* gas-phase reaction [Be(NH2)2]2 → 2 Be(NH2)2: ωB97M-V//PBE0-D3(BJ) (remark: not checked against measurements) Δ_dissH(298 K) 198.1 kJ/mol, ΔG_rxn at 298 K and 1 bar 147 kJ/mol, ΔG_rxn at 500 K and 1 bar 112 kJ/mol, ΔG_rxn at 700 K and 1 bar 76 kJ/mol
* gas-phase reaction [In(OtBu)]2 → 2 In(OtBu): CCSD(T)//PBE0-D3(BJ) (remark: not checked against measurements) Δ_dissH(298 K) 151.7 kJ/mol
* gas-phase reaction Cu3Cl3 → 3 CuCl: CCSD(T)//PBE0-D3(BJ) (remark: not checked against measurements) enthalpy change of dissociation at 298 K 578.5 kJ/mol
* gas-phase reaction [Y(NCO)3]2 → 2 Y(NCO)3: CCSD(T)//PBE0-D3(BJ) (remark: not checked against measurements; the dimer is a loose pair) Δ_dissH(298 K) 253.9 kJ/mol
* gas-phase reaction Al2H2(CH3)4 → 2 AlH(CH3)2: optB88-vdW//PBE0-D3(BJ) (remark: not checked against measurements) enthalpy change of dissociation at 298 K 138.8 kJ/mol
* gas-phase reaction [Ba(OMe)2]2 → 2 Ba(OMe)2: r2SCAN-D4//PBE0-D3(BJ) (remark: not checked against measurements) Δ_dissH(298 K) 194.7 kJ/mol
* gas-phase reaction [VF4]2 → 2 VF4: ωB97M-V//PBE0-D3(BJ) (remark: not checked against measurements; a ground state's spin is unsure) Δ_dissH(298 K) 45.7 kJ/mol, ΔG_rxn at 298 K and 1 bar -10 kJ/mol, ΔG_rxn at 500 K and 1 bar -49 kJ/mol, ΔG_rxn at 700 K and 1 bar -85 kJ/mol
* gas-phase reaction [In(NHtBu)3]2 → 2 In(NHtBu)3: PBE0-D3(BJ) (remark: not checked against measurements) Δ_dissH(298 K) 210.1 kJ/mol, molar reaction entropy Δ_rS_m at 298 K and 1 bar 256 J/(mol K)
* the gas-phase reaction [ZnEtCl]2 → 2 ZnEtCl: r2SCAN-D4//PBE0-D3(BJ) (remark: not checked against measurements) Δ_dissH(298 K) 72.0 kJ/mol
* gas-phase reaction [GaMe2(vinyl)]2 → 2 GaMe2(vinyl): ωB97M(2)//PBE0-D3(BJ) (remark: not checked against measurements) Δ_dissH(298 K) 65.6 kJ/mol